First-principles data

α-cristobalite SiO2(101) with 4.9 F per nm², ligand transfer F* + HBr → Br* + HF, which hands Br to a top Si atom (originally bonded to 3 O and 1 F), 1.63 nm² cell; r²SCAN+rVV10; atomic charge of the reacting Si atom at the transition state from Bader analysis: 3.27 e; atomic charge of the reacting F atom at the transition state from Bader analysis: -0.79 e; atomic charge of the reacting H atom at the transition state from Bader analysis: 0.58 e; atomic charge of the reacting Br atom at the transition state from Bader analysis: -0.54 e
β-Si3N4(0001) with 6.0 F and 6.0 NH per nm², etch step (*N)SiF3 + COF2(g) → *N(COF) + SiF4(g) (COF2 breaking the last Si-N back bond; once the site has reacted with 2 HF), 1.50 nm² cell; r²SCAN+rVV10 (remark: charges from the smooth valence density); Bader effective charge of the reacting Si atom at the reaction's saddle point: 3.24 e; Bader effective charge of the reacting N atom at the reaction's saddle point: -1.90 e; Bader effective charge of the reacting C atom at the reaction's saddle point: 2.10 e; Bader effective charge of the reacting F atom at the reaction's saddle point: -0.65 e